Computed values

We ran r²SCAN molecular dynamics on one impact of a neutral 50 eV Ar atom on Cl-terminated Si(100)-(2×1) (one Cl per dimer atom) (incident at 30° from the normal, on a line that passes 1.19 Å from Cl 1.9 Å above the top and 1.03 Å from Si 1.2 Å below the top, slab at 0 K) (remark: not checked against measurements; one trajectory, not a mean) and found that its broken-bond count in the slab among the atoms that remain, after relaxation is 7 and its post-relaxation number of new bonds between the remaining slab atoms is 7.
We ran HSE06 hybrid DFT on an O atom (bonded to 3 Hf at 2.01 to 2.25 Å; 0.4 Å from the defect's centre; 5.1 Å into the amorphous HfO2 from the interface) at an O vacancy (charge +2; 5.3 Å into the amorphous HfO2 from the interface) in a stack of HfO2 on Si(001) (remark: one small model of the interface; includes a wider rearrangement of the stack; atoms move off their sites; the defect has rebonded away from its first site) and found that its O IAO charge (ground state) is -0.75 e.
When a Si atom (bonded to 1 F at 1.64 Å and 4 O at 1.68 to 1.74 Å; bonded to the added F; 2.4 Å into the amorphous SiO2 from the interface at the Si face (0001) of 4H-SiC) at a regular C-C bond with added F (charge -1; 0.2 Å into the 4H-SiC from the interface at the Si face (0001) of 4H-SiC) in a stack of 4H-SiC with SiO<sub>2</sub> films on its polar faces (model 4) is calculated with HSE06 ΔSCF (remark: atoms' shifts narrowly missed their lab check; one small model of the interface; the passivant doesn't stay bonded at the defect; the frozen core made Si's shifts 12% too large in test molecules), the Si 2p CLS vs. the same atom with the defect absent is -1.06 eV.
When the aqueous cleavage of the Si-Ge bond of SiH(OH)2-GeH3 (a cluster model of SiGe) by acid hydrolysis with H3O⁺ (3 further explicit waters, etchant at 1 mol/L, direct path with no adduct) is calculated with PBE0-D3(BJ)/SMD//B3LYP-D4 (remark: this method missed its lab check; probably too high, as the hydronium must stay beside the bond; ωB97M-V's barriers for Ge and SiGe are far above those from measured etch rates), the Gibbs free energy barrier at 25 °C (largest rise from the reactants or any preceding minimum) is 121.0 kJ mol⁻¹ and the base-10 logarithm of the per-bond Eyring rate in s⁻¹ at 25 °C and an etchant concentration of 1 mol L⁻¹ is -8.4.
We ran rev-vdW-DF2 on solid Cr(C8H10O2)(CO)3 (C8H10O2 has SMILES COc1cccc(OC)c1) (molecular crystal, SG Pnma, 8 f.u./primitive cell) (remark: the volume may be wrong, to judge by measurements) and found that its average Cr–C bond length is 2.108 Å, its smallest intermolecular O–H separation is 2.30 Å, its smallest intermolecular C–H separation is 2.59 Å, its shortest intermolecular C···C distance is 3.27 Å and its smallest intermolecular Cr–C separation is 4.15 Å.
When the surface reaction RuHF4* + H* ⟶ RuF4* + H2* on the Ru(0001) slab is calculated with RPBE//rev-vdW-DF2 (remark: the saddle has no imaginary mode on a rigid slab), the reaction barrier referenced to the separately adsorbed reactants is 0.95 eV.
We ran PBEsol on r²SCAN geometries on Pt diffusion via vacancies in molybdenum monocarbide (MoC) in P-6m2 (occupying the Mo lattice site, associated with a missing Mo atom) (remark: not checked against measurements; activation energies built on it missed their lab check) and found that its in-plane migration barrier, (001) plane is 3.54 eV, its upper bound on the migration barrier for three-dimensional diffusion is 3.77 eV and its maximum saddle-point energy of the dopant-moving jumps, with the lowest dopant–vacancy pair as zero is 3.47 eV.
When P-doped Cu(111)/bilayer graphene coincidence interface (solute coverage of one atom per 0.66 nm², surface unit cells matched 12:13, relative rotation 16.1°, -1.5% and -1.5% strain on graphene) is calculated with rev-vdW-DF2 (remark: not checked against measurements; an idealized interface, with no sites tried inside the graphene), the minimum segregation energy over all sites, relative to a substitutional site in bulk Cu (negative if bound) is -0.82 eV.
When MoF<sub>6</sub>* → MoF<sub>5</sub>* + F* on Mo(321) precovered with 16.2 B/nm² (slab cell with a surface area of 1.11 nm²) is calculated with harmonic transition-state theory on RPBE//rev-vdW-DF2 (remark: the surface itself rearranges; the search may have missed a lower arrangement of the layer; DFT didn't follow the whole path; may be too fast, as any rise to the separated fragments isn't counted), the log10 of the rate constant of the forward reaction in s⁻¹ at 200 °C is -1.6, the log10 of the rate constant of the forward reaction in s⁻¹ at 300 °C is 0.7, the log10 of the rate constant of the forward reaction in s⁻¹ at 400 °C is 2.4 and the base-10 logarithm of the reactive sticking coefficient at 300 °C is -5.8.
We ran PBEsol on HSE06 geometries on a Hf atom occupying a Si lattice site complexed with a C atom occupying a Si lattice site in beta-silicon nitride in P6<sub>3</sub>/m (charge -3, spin 1/2, about C1 symmetry, nucleus: N with 3 Si at 1.69 to 1.81 Å, 2.67 Å from the atom with the most spin) and found that its isotropic ¹⁴N hfcc is 13.0 MHz, its axial part b of the ¹⁴N hyperfine interaction (A∥ = a<sub>iso</sub> + 2b) is 1.34 MHz, its ¹⁴N nuclear quadrupole coupling constant is -2.03 MHz and its Voronoi spin population of the atom is 0.031 electrons.
We ran harmonic transition-state theory on RPBE//rev-vdW-DF2 on the reaction WCp2* → W(Cp)* + (Cp)* on W(110) (remark: an adsorbate's ring lies on the surface, and has nearly left its metal) and found that its log10 of the rate constant of the forward reaction in s⁻¹ at 200 °C is 5.4, its log10 of the rate constant of the forward reaction in s⁻¹ at 300 °C is 6.8 and its log10 of the rate constant of the forward reaction in s⁻¹ at 400 °C is 7.8.
We ran r²SCAN on HSE06 geometries on an In atom occupying a Ga lattice site complexed with a Be atom occupying a Ga lattice site in monoclinic gallium oxide (charge +1, spin 1, on the Ga site with 4 O at a mean 1.84 Å and the Ga site with 6 O at a mean 2.00 Å, about C1 symmetry) and found that its summed spin population Σρ(Be) is -0.02 electrons, its summed spin population Σρ(Ga) is -0.04 electrons, its summed spin population Σρ(In) is 0.00 electrons and its summed spin population Σρ(O) is 2.06 electrons.